{"formula": "Mn15FeV4N20(001) surface", "sg": "P4/m, #83", "xc": "r2SCAN", "adsorption energy of NH3 calculated with this run's functional [eV]": -0.58}